According to PBEsol ΔSCF on r2SCAN+rVV10 geometries, a surface F atom (bonded to Si, and to Al of the adsorbate; 0.1 Å above the adsorbate-free surface's top heavy atom) beside reacted AlEt3 (split into C4H10AlF (with F from the slab, on F) and C2H5 (on Si)) on β-Si3N4(0001) slab with 6.0 F and 6.0 NH per nm² on its surface (adsorbate coverage of 0.67 per nm²) (remark: its lab check passed, but had no case like this; other products may be lower) has a F 1s binding energy (referenced to the vacuum level of the adsorbate-free surface, calibrated to one measured line) of 692.68 eV.
At the harmonic transition-state theory on r2SCAN+rVV10//rev-vdW-DF2 level, the reaction Ir(MeCp)(cod)* → Ir(cyclo[C(CH2)CHCHCHCH])(cod)* + H* on Ir(111) precovered with 5.0 O per nm² (1.61 nm² cell, cod: 1,5-cyclooctadiene) (remark: the same calculation in rev-vdW-DF2 missed its lab check on clean surfaces' barriers; any barrier to entering the layer is left out; may be too fast, as any rise to the separated fragments isn't counted) shows a log10 of the reactive uptake coefficient at 300 °C, excluding site blocking by the layer of 0.0.
At the TASK level, S on Si's site near the interface of pseudomorphic Si0.75Ge0.25 on Si(001) (2.1 Å into the Si from interface 1, at a site bonded to 4 Si) (remark: one site in one model; shallow levels aren't counted) shows an energetically favoured charge state with EF at the top of the Si0.75Ge0.25 valence band of 2 e and a stable charge state at the CBM of Si0.75Ge0.25 of 0.00 e.
According to DD-PBE0 on HSE06 geometries, N on O's site next to interstitial Li in α-quartz SiO2 (space group P3221) (charge -1, spin 1/2, about C1 symmetry) (remark: this charge is never the stable one) has a total lithium spin population of 0.00 electrons, a total nitrogen spin population of 0.00 electrons, a total oxygen spin population of 0.44 electrons and a total silicon spin population of 0.56 electrons.